r²SCAN gives Na2HoIO6 (space group P2_1/c) an electron m* at 3° relative to the a–b plane normal of 0.66 m_0, an electron m* (∥ b) of 0.70 m_0 and a me* (3° from [100]) of 0.77 m_0.

r2SCAN+rVV10 gives GeBr2 (germanium(II) bromide) (space group Cmce) an electron mass parallel to the a-axis of 0.28 m_0, an electron m* (∥ b) of 0.30 m_0 and an electron m* (∥ c) of 1.8 m_0.

r²SCAN predicts that RbKBeH4 (space group Cmcm) has an electron mass parallel to the a-axis of 0.56 m_0, an electron m* (∥ c) of 0.71 m_0 and an electron m* (∥ b) of 1.2 m_0.

r2SCAN+U predicts that GdCrRuO6 (space group Cc) has a me* at 6° from [101] of 12 m_0, a me* (21° from [100]) of 24 m_0 and an electron m* (∥ b) of 41 m_0.

r2SCAN+U+rVV10 predicts that Tl2MnCrBr6 (space group I4/m) has an electron eff. mass (ab plane) of 2.1 m_0 and an electron m* (∥ c) of 9.5 m_0.

r2SCAN+rVV10 gives Li2HgCl4 (space group P-42m) an electron eff. mass (ab plane) of 0.46 m_0 and an electron m* (∥ c) of 0.45 m_0.

r2SCAN+U gives NiS3O9 (space group Cc) an electron m* (∥ b) of 5.0 m_0, a me* at 11° from the (100) plane normal of 6.6 m_0 and an effective mass mn* for electrons 11° away from the c axis of 14 m_0.

r²SCAN gives K5NaO3 (space group C2/m) a me* at 18° from the (100) plane normal of 0.49 m_0 and a me* perpendicular to that axis of 0.41 m_0.

r2SCAN+U gives KCo2F6 (space group C2/m) an electron m* (∥ b) of 3.9 m_0.

r²SCAN gives CsSO3F (cesium fluorosulfonate) (space group P2_1/c) a me* at 5° from [101] of 0.50 m_0, an electron m* (∥ b) of 0.54 m_0 and a me* at 6° from [10−1] of 0.56 m_0.

r2SCAN+rVV10 gives Tl4NpTe4 (space group C2/m) a me* at 22° from [101] of 3.1 m_0, an electron m* (∥ b) of 3.5 m_0 and a me* at 3° from [10−1] of 7.9 m_0.

r2SCAN+rVV10 gives Rb2LiDyCl6 (space group P2_1/c) an electron m* at 3° relative to the a–b plane normal of 1.5 m_0, an electron m* (∥ b) of 2.2 m_0 and a me* (3° from [100]) of 2.5 m_0.

r2SCAN+rVV10 predicts that C7H6CuN4 (space group Cmcm) has an electron m* (∥ c) of 19 m_0.

r²SCAN predicts that GdCuS2 (space group P2_1/c) has an electron m* (∥ b) of 0.57 m_0, an electron m* at 20° relative to the a–b plane normal of 0.58 m_0 and a me* (20° from [100]) of 1.8 m_0.

r2SCAN+U predicts that Mn3Cr(PO4)6 (space group R3) has an electron eff. mass (ab plane) of 5.4 m_0 and an electron m* (∥ c) of 4.9 m_0.

r2SCAN+rVV10 predicts that InGaTe3 (space group Cc) has a me* at 3° from [101] of 0.19 m_0, a me* at 3° from [10−1] of 0.50 m_0 and an electron m* (∥ b) of 0.74 m_0.